face-centered cubic gold, V_Au-mediated Ge_Au diffusion, path: the lowest for long-range travel by PBEsol (remark: a rival form or path lies close; this method missed its lab check) -> volume of migration, defined as +∂Em/∂p 2.0 Å³, strain derivative of the migration barrier for biaxial strain in the (111) plane (tensile positive), minimum over orientations -44 meV/%, highest slope of migration energy vs. tensile biaxial strain in the (111) plane among hop orientations 30 meV/%, lowest (signed) strain coefficient of the migration energy among orientations, under uniaxial tension along [100] -41 meV/%, maximum strain derivative of the migration barrier over orientations, uniaxial stress along [100] (tensile strain positive) 18 meV/%